DFT results

With vdW-DF-C09, we obtain for Pd2YGe2 in I4/mmm, #139 (remark: without LO-TO splitting) a highest phonon wavenumber at q = 0 (without LO–TO splitting) of 289 cm⁻¹. Calculations on Ga3Sc4N7 in R3m, #160 with PET-OMat-S (machine-learned potential) yield a ΔHf of -1.12 eV atom⁻¹. With HSE, we obtain for Ga3NAs2 in P3m1, #156 ((10-10) biaxial strain, ε∥ = +2.4%, ε⊥ = 0) an electronic DOS in a window of about ±0.2 eV centered on the Fermi energy of 0.068 states/eV per atom, an energy difference ΔE with respect to the unstrained lattice of 13.31 meV/atom and an average of the two in-plane principal stresses (tension taken as positive) of 4.395 GPa. Calculations on Ge2Sn4Se5Te in P3m1, #156 (-1% equibiaxial strain in (11-20)) with GGA-PBEsol yield a volume of 25.2 Å^3/atom.